ZrCr$_{5}$P$_{3}$ [#11], (001) surface plane, Zr termination above Cr
functional: r²SCAN
work function: 2.94 eV

Zr$_{2}$TiAg [#123], (100) surface plane, TiAg termination above 2 Zr
functional: r²SCAN
work function: 3.65 eV

Pd$_{16}$S$_{7}$ [#217], (100) surface plane, S (out of 3 S) termination above 2 Pd
functional: r²SCAN
work function: 4.96 eV

NiPt$_{5}$ [#123], (001) surface plane, Pt termination above Pt and Ni
functional: r²SCAN
work function: 5.77 eV

ScRh$_{3}$C [#221], (110) surface plane, ScRhC termination above 2 Rh
functional: r²SCAN
work function: 4.07 eV

LaPt [#63], (001) surface plane, LaPt termination above LaPt
functional: r²SCAN
work function: 3.03 eV

Ba$_{2}$LaFe$_{3}$O$_{9}$ [#164], (01-12) surface plane, a half layer of O termination above LaFeO
functional: r²SCAN
work function: 4.34 eV

Sr$_{2}$CaPd$_{4}$Sb$_{3}$ [#115], (001) surface plane, a half layer of Pd termination above CaSb
functional: r²SCAN
work function: 3.21 eV

Sc5ZrNi4 [P4/mmm], (001) surface, ending in Sc over Ni, Sc, Ni, Sc, Ni, Sc and Ni
functional: r²SCAN
work function: 3.51 eV

Zr3ZnO [Cmcm], (130) surface, ending in Zn over Zr
functional: r²SCAN
work function: 3.71 eV

Ba$_{4}$Ir$_{3}$O$_{10}$ [#64], (021) surface plane, Ir termination above BaO
functional: r²SCAN
work function: 3.21 eV

PdVS$_{2}$ [#187], (10-11) surface plane, V termination above S
functional: r²SCAN
work function: 3.95 eV

CaMnFeP$_{2}$ [#119], (101) surface plane, Ca termination above Fe
functional: r²SCAN
work function: 2.56 eV

TiTa$_{4}$W$_{3}$ [#47], (010) surface plane, Ta$_{2}$W$_{2}$ termination above TiTa$_{2}$W
functional: r²SCAN
work function: 4.87 eV

U$_{2}$N$_{2}$Se [#164], (0001) surface plane, a half layer of Se termination above U
functional: r²SCAN
work function: 4.83 eV

TmRh$_{3}$C [#221], (100) surface plane, TmRh termination above Rh$_{2}$C
functional: r²SCAN
work function: 3.74 eV